First-principles data

- a-HfO₂ slab with 6.7 surface OH per nm², reaction [C5H7O2]* + Hf(NO3)4 → NO3* + [C5H7O2]Hf(NO3)3* at a full inhibitor layer of acetylacetone (enol) (bound by Hacac + OH* → C5H7O2* + H2O; 3.3 per nm²), lateral cell area: 1.19 nm²: HSE06-D3(BJ)//r2SCAN+rVV10 (remark: not checked against measurements; one patch of a glass that a learned potential made) reaction energy (from the separated reactants to the adsorbed products) -0.83 eV
- bare TiN(100), reaction [C2H5S]* + MoCl5 → Cl* + [C2H5S]MoCl4* at a full inhibitor layer of diethyl disulfide (bound by Et2S2 → 2 C2H5S*; 2.8 per nm²), 1.78 nm² cell: optB88-vdW//r2SCAN+rVV10 (remark: not checked against measurements) reaction energy (from the separated reactants to the adsorbed products) -1.08 eV
- W(110) + (2×1)-O(3-fold hollow) at θ = 1/2, reaction [C2H6N]* + HfCl4 → Cl* + [C2H6N]HfCl3* at a full inhibitor layer of (dimethylamino)trimethylsilane (bound by SiMe3(NMe2) → SiC3H9* + C2H6N*; 1.2 per nm²), lateral cell area: 1.70 nm²: optB88-vdW//r2SCAN+rVV10 (remark: not checked against measurements; other bonds change too) reaction energy (from the separated reactants to the adsorbed products) -1.80 eV, reaction energy (from the separated reactants to the separated products) 0.31 eV
- a-SiO₂ slab with 4.1 surface OH per nm², reaction [C8H17O3P]H* + HfCp(NMe2)3 → [C8H17O3P]Hf(C5H5)(NMe2)2* + HNMe2 (HfCp(NMe2)3 = (cyclopentadienyl)tris(dimethylamido)hafnium) at a full inhibitor layer of octylphosphonic acid (bound by OctPO3H2 + OH* → PC8H18O3* + H2O; 4.1 per nm²), less one molecule per cell,, lateral cell area: 1.45 nm²: optB88-vdW//r2SCAN+rVV10 (remark: not checked against measurements; one patch of a glass that a learned potential made; the reference layer relaxed to a lower form; the slab has a lower form) reaction energy (from the separated reactants to the separated products) -0.84 eV
- clean Ru(0001) surface, reaction Ru(tmm)(CO)3 → Ru(tmm)(CO)2* + CO* (Ru(tmm)(CO)3 = tricarbonyl(trimethylenemethane)ruthenium) at a full inhibitor layer of 1-hexene (bound by BuCHCH2 → C6H11* + ½ H2; 4.4 per nm²), less one molecule per cell,, lateral cell area: 1.57 nm²: rev-vdW-DF2//r2SCAN+rVV10 (remark: not checked against measurements; other bonds change too; the inhibitors move aside, over an unknown barrier) reaction energy (from the separated reactants to the adsorbed products) -1.48 eV